Computed values

At the rev-vdW-DF2 on r²SCAN+rVV10 geometries level, Ti adatom on freestanding O-doped divacancy graphene with 4 O atoms substituted at the vacancy edge (remark: the same calculation in r2SCAN+rVV10 missed its lab check) shows a ΔETS for atom permeation, referenced to the gas-phase atom of -1.98 eV and an energy at the top of the pass-through path measured from the adatom state on the pristine monolayer of -0.21 eV.
According to RPBE on r²SCAN+rVV10 geometries, Ta single atom on pristine 1H-phase MoSe2 monolayer, free-standing (remark: the same calculation in r2SCAN+rVV10 missed its lab check; the top is a crossing of two electronic states; the highest hop lies on one face, not in the crossing) has a ΔETS for atom permeation, referenced to the gas-phase atom of -1.34 eV.